First-principles data

Formula	Case	Theory	Remark	Result
amorphous Ga₂O₃	O atom (bonded to 3 Ga; 3.92 Å from the defect) at interstitial H (charge -1; as H on metal; nearest metals Ga at 1.6 Å, Ga at 2.0 Å, Ga at 3.1 Å, Ga at 3.6 Å and Ga at 3.6 Å)	DFT (r2SCAN)	such values missed their lab check; a learned potential made the glass; usually not the lowest form at this charge	¹⁷O quadrupolar coupling constant C_Q 3.83 MHz; electric field gradient asymmetry parameter 0.47
amorphous InGaZnO_x (In/Ga/Zn molar ratio 1/3/2)	O atom (bonded to 1 In, 1 Ga and 2 Zn; 3.74 Å from the defect) at interstitial H (charge +1; as a hydroxyl; nearest metals Ga at 2.5 Å, Ga at 2.5 Å, Ga at 3.3 Å, Zn at 3.4 Å and Ga at 3.5 Å)	LAK on r2SCAN geometries	such values missed their lab check; a learned potential made the glass; the sign means little, as η is near 1	¹⁷O quadrupolar coupling constant C_Q -1.94 MHz
reactant complex of the gas-phase protolysis Ru(Me-amd)2(CO)2 + (CH3)2NNH2 → Ru(CH3N(CH3)NH)(Me-amd)(CO)2 + HMe-amd	singlet; HMe-amd: N,N'-dimethylacetamidine, Me-amd: N,N'-dimethylacetamidinate	r2SCAN-D4//ωB97X-D3(BJ)	not checked against measurements	relative enthalpy ΔH at 298 K (isolated reactants taken as zero) -30.9 kJ mol⁻¹
surface reaction CH₃C(CH₂)NH₂_ads → CH₃C(CH)NH₂_ads + H_ads on CoSi₂(110), Co/Si termination	-	harmonic transition-state theory on RPBE//rev-vdW-DF2	-	lg(k_fwd/s⁻¹) at 200 °C 0.1; lg(k_fwd/s⁻¹) at 300 °C 2.3; lg(k_fwd/s⁻¹) at 400 °C 3.9; log10 of the site-normalized backward rate constant in s⁻¹ at unit coverages, 300 °C 3.9; log10 of the reaction probability per gas-surface collision at 300 °C -11.4
HfO₂/SiO₂/Si₀.₇₅Ge₀.₂₅(001) (channel strained to Si)	Si atom (bonded to 4 O at 1.60 to 1.67 Å; 2.7 Å from the defect's centre; 2.4 Å into the amorphous SiO2 from the Si0.75Ge0.25/SiO2 interface at the channel's lower face) at interstitial H (charge +1; 2.8 Å into the amorphous SiO2 from the SiO2/HfO2 interface nearest the channel's lower face) in a stack	HSE06 ΔSCF	atoms' shifts narrowly missed their lab check; one small model of the interface; the alloy is an ordered stand-in; the frozen core made Si's shifts 12% too large in test molecules	defect-induced shift in the Si 2p binding energy of the same atom 0.35 eV
gaseous RuH(hfac)(CO)2⁺	doublet, cation of: dicarbonyl(hexafluoroacetylacetonato)hydridoruthenium	ωB97X-D3(BJ)	-	vibrational zero-point energy 2.536 eV
4H-SiC	Ge replacing Si complexed with vanadium replacing Si, 4H polytype, charge 0, spin 1/2, on the hexagonal site of Si and the quasi-cubic site of Si, about Cs symmetry, nucleus: Si with 4 C at 1.86 to 1.89 Å, 3.09 Å from the atom with the most spin, mean of 2 alike	hybrid DFT (HSE06)	the isotropic part lacks core polarization	smallest-magnitude principal value of the ²⁹Si hyperfine tensor -21.9 MHz; intermediate-magnitude principal value of the ²⁹Si hyperfine tensor -22.3 MHz; largest-magnitude principal component of A(²⁹Si) -26.4 MHz
reaction Cu(C2H5)* + H* → Cu* + C2H6* on Al/Cu-terminated θ-CuAl2(101)	-	RPBE//rev-vdW-DF2	this method puts whole depositions too far uphill	reaction energy with each species adsorbed separately -0.76 eV
amorphous InGaZnO_x (In/Ga/Zn molar ratio 2/1/3)	In atom (bonded to 5 O; to 6 O without the defect; 2.50 Å from the defect) at an O vacancy holding one H (charge +1; as H on metal; the missing O was bonded to 2 In and 2 Zn; nearest metals Zn at 1.8 Å, In at 2.0 Å, In at 2.5 Å, Zn at 2.7 Å and In at 3.5 Å)	DFT (r2SCAN)	not checked against measurements; a learned potential made the glass; without the cell's charged background, about 0.2 eV higher per unit of positive charge; with the core hole its sign may differ	initial-state chemical shift of the In 1s binding energy from its mean in the defect-free film 0.25 eV; In 1s binding energy shift in the initial-state approximation, relative to the same atom without the defect 0.36 eV
wurtzite ZnO(0001) with a bridging hydroxyl coverage of 5.6 OH/nm²	reaction O-InMe(dmp)* + H2O → O-In(OH)(dmp)* + CH4 (co-reactant's ligand exchange; following O-H* + InMe2(dmp) → O-InMe(dmp)* + CH4; the grafted In is bonded to one O and one OH of the surface; dmp = 3-dimethylaminopropyl), 1.08 nm² simulation cell	transition-state theory on r2SCAN+rVV10	this method missed its lab check on barriers; a higher saddle may lie on the way; other bonds change too; the polar slab has an unscreened field; the reference surface relaxed to a lower form	log₁₀ of the rate of crossing the barrier from the gas, per free site, in s⁻¹, at p = 1 Torr and T = 200 °C -2.1; log₁₀ of the rate of crossing the barrier from the gas, per free site, in s⁻¹, at p = 1 Torr and T = 300 °C -1.4; log₁₀ of the rate of crossing the barrier from the gas, per free site, in s⁻¹, at p = 1 Torr and T = 400 °C -0.9; log10 of the surface reaction rate constant in s⁻¹, starting from the adsorbed state, at 100 °C -5.3; log10 of the surface reaction rate constant in s⁻¹, starting from the adsorbed state, at 200 °C -1.3; log10 of the surface reaction rate constant in s⁻¹, starting from the adsorbed state, at 300 °C 1.3
the reaction Ir(CH2CHCHCH2)(Cp)* + O* → Ir(cyclo[CCHCHCHCH])(CH2CHCHCH2)* + OH* on Ir(211) precovered with 7.7 O per nm²	1.82 nm² cell	r2SCAN+rVV10//rev-vdW-DF2	the same calculation in rev-vdW-DF2 missed its lab check on clean surfaces' barriers; the clean surface's cell may differ in width	ΔΔE_TS (covered − clean, each vs. gas phase) 2.68 eV
a shorted capacitor of polar (Pca21) Hf0.5Zr0.5O2 (001) between W(110) electrodes	8 cation planes thick, ordered alloy, bcc W strained to fit the film, abrupt single-domain model, polarization counted from cubic fluorite, with Zr in place of all the outermost cations at its top interface, polarized toward the top interface	HSE06 band edges on the r2SCAN+rVV10 line-up	this method missed its lab check	n-type SBH (polarization away from the interface) 1.99 eV; n-type SBH (polarization into the interface) 2.53 eV; hole barrier height for polarization directed away from the interface 3.78 eV; hole injection barrier at the electrode to which the polarization points 3.24 eV
m-ZrO₂	nearest-neighbor Sc_{Zr}–Sc_{Zr} pair, charge -1, spin 1/2, about C1 symmetry, nucleus: O with 2 Sc at 2.15 to 2.19 Å and 1 Zr at 2.24 Å, with the most spin	hybrid DFT (HSE06)	this charge is never the stable one	p-orbital spin population in the atom's PAW sphere 0.688 electrons
bare Ge(100) in the p(2×2) buckled-dimer reconstruction	S atom (bonded to 2 H, and to Ge of the surface) of intact adsorbed H2S, adsorbate coverage of 0.78 per nm²	r2SCAN on r2SCAN+rVV10 geometries	-	ground-state q_Bader(S) 0.05 e
amorphous In-Ga-Zn oxide (In:Ga:Zn = 3:2:1)	In atom (bonded to 6 O at 2.11 to 2.39 Å), defect-free, quenched sample 8	HSE06 on r2SCAN geometries	such values missed their lab check, which had only other elements; a learned potential made the glass	¹¹⁵In nuclear quadrupole coupling constant (C_Q) 258 MHz
reaction MoCp(CO)2(NO)* → Mo(cyclo[CCHCHCHCH])(CO)2(NO)* + H* on Mo(110) precovered with 6.8 O per nm²	periodic surface cell of 1.75 square nanometres	harmonic transition-state theory on RPBE//rev-vdW-DF2	the barrier may be too high, as the path starts above the reactants' lowest state; may be too fast, as any rise to the separated fragments isn't counted	log₁₀ of the reaction probability per gas-surface collision at 300 °C, without blocking by the layer -0.1